r2SCAN+rVV10 run on hydroxylated wurtzite ZnO(0001), with 5.6 bridging OH per nm², F atom (bonded to B) of intact adsorbed BF3, coverage 0.92 per nm² (remark: the slab has an unscreened polarization field; a bond of the surface opens) finished: fluorine–boron bond length = 1.36 Å, vertical position with respect to the top non-H surface atom prior to adsorption = 2.5 Å